Calculated properties

* tetragonal Ni5SiB(103) surface (space group No. 125), non-spin-polarized: r²SCAN surface energy 2.44 J/m2
* orthorhombic HfGe(211) surface (space group No. 62): PBEsol surface energy 1.62 J/m2
* monoclinic V5Te8(11-1) surface (space group No. 12): r²SCAN surface energy 0.34 J/m2
* hexagonal NbSi2(22-43) surface: r²SCAN surface energy 2.16 J/m2
* cubic ZrW24Mo7(111) surface (space group No. 225): r²SCAN surface energy 3.47 J/m2
* monoclinic Hf2Ni4Cu3(001) surface (space group No. 12), non-spin-polarized: r²SCAN surface energy 1.96 J/m2
* ErAuPb (space group F-43m), (331) surface: r²SCAN surface energy 1.22 J/m2
* orthorhombic Cu2MgIn2S5(501) surface (space group No. 20): r2SCAN+rVV10 surface energy 0.72 J/m2
* monoclinic Ba15SnO4F24(20-3) surface (space group No. 8): r²SCAN surface energy 0.39 J/m2
* ZrTe (space group P-6m2), (11-20) surface: r²SCAN surface energy 1.10 J/m2
* cubic MgPdTe(100) surface (space group No. 216): r²SCAN surface energy 0.67 J/m2
* orthorhombic Ag2HgGeSe3S(230) surface (space group No. 31): r2SCAN+rVV10 surface energy 0.35 J/m2
* orthorhombic MgPtIn(100) surface (space group No. 62): r²SCAN surface energy 1.01 J/m2
* tetragonal SrNi2V2O8(110) surface (space group No. 110): r2SCAN+U surface energy 1.24 J/m2
* tetragonal MgGa2SnN4(102) surface (space group No. 121): r2SCAN+rVV10 surface energy 2.08 J/m2
* hexagonal KPt3Ga2(11-21) surface (space group No. 191): r²SCAN surface energy 1.06 J/m2
* tetragonal Ru2Pt3(105) surface (space group No. 139): r²SCAN surface energy 2.07 J/m2
* tetragonal VMo2O6(110) surface (space group No. 136): r2SCAN+U+rVV10 surface energy 1.12 J/m2
* tetragonal Pd4Se(212) surface (space group No. 114): r2SCAN+rVV10 surface energy 1.53 J/m2
* tetragonal SrSmAlO4(110) surface (space group No. 107): r²SCAN surface energy 1.40 J/m2
* chalcopyrite AgInTe2(102) surface: r²SCAN surface energy 0.31 J/m2
* tetragonal Be2SnGeP4(211) surface (space group No. 82): r²SCAN (remark: may be polar) surface energy 1.16 J/m2
* cubic Sc6Ga2O(100) surface (space group No. 225): r2SCAN+rVV10 surface energy 1.39 J/m2
* Hf5Sn2C3 (space group R-3m), (01-12) surface: r²SCAN surface energy 1.80 J/m2
* triclinic Ag16Cu8RhO4(PO4)7(100) surface (space group No. 1): r²SCAN surface energy 0.49 J/m2
* Cu2ZnSnSe2S2 (space group Pmn21), (010) surface: r²SCAN surface energy 0.19 J/m2
* tetragonal Y2CoGa8(112) surface (space group No. 123), non-spin-polarized: r²SCAN surface energy 1.10 J/m2
* tetragonal Ca3MgSe4(001) surface (space group No. 123): r2SCAN+rVV10 surface energy 0.54 J/m2
* trigonal Mg2Rh3Bi(01-11) surface (space group No. 164): r²SCAN surface energy 1.33 J/m2
* triclinic Ag16TiGe7O24(111) surface (space group No. 1): r²SCAN surface energy 0.69 J/m2
* Sc4Co3Ru (space group P4/mmm), (111) surface: r²SCAN surface energy 2.06 J/m2
* B2 PdBe(100) surface (space group No. 221): r²SCAN surface energy 1.86 J/m2